DFT results

formula; symmetry; system; method; computed Eg [eV]; expt.
orthorhombic MnGe4; Fmmm; -; PBEsol+SOC; 0.00; -
tetragonal W3Si2; P4/mbm; ε_biax = +2% in the (001) plane, all other strains zero; optB86b-vdW; 0.00; -
orthorhombic CdZnTe2; Pna21; -; M05-2X; 4.34; -
CeCuO3; R-3c; -; MS-B86bl; 0.00; -
Y6As2SbBi3; C2/m; -1.5% uniaxial strain along [100]; AM05; 0.00; -
tetragonal Co6SiSb; P4/mmm; [001] axis strained uniaxially by -0.75%; DFT (r2SCAN); 0.00; -
trigonal Fe2In3; P-3m1; biaxially strained by +1% in the (0001) plane; PBEsol+SOC; 0.00; -
Au2GaAl2; Cmc21; -; DFT (r2SCAN); 0.00; -
hexagonal RbTe; P-62m; at a pressure of 1 GPa; vdW-DF-C09; 0.33; -
cubic HfAgZn2; Fm-3m; fixed LaAgZn2 cell; HSE12; 0.00; -
hexagonal InP (indium phosphide); P63/mmc; -; DFT-LDA; 0.00; InP (zincblende, F-43m): band gap = 1.34 eV (300 K, direct)
monoclinic ScInO3; P2/m; -; hybrid DFT (HSE06); 3.10; -